{"compound": "tetragonal (P42/nmc) HfO2 with Y on 6.25% of the cation sites and Nb on 6.25% of the cation sites", "system": "clamped to the polar phase's (001) plane at -2% biaxial strain, in its own lowest orientation, one quasi-random Hf28Y2Nb2O64 cell", "method": "HSE06 on r2SCAN+rVV10 geometries", "remark": "not checked against measurements; the tetragonal cell is distorted, and is tetragonal only on average", "offset of the highest occupied level from that of the polar Pca2_1 film, aligned at the anions [eV]": -0.13, "conduction band minimum relative to that of the polar Pca21 film (aligned at the anions) [eV]": 0.08}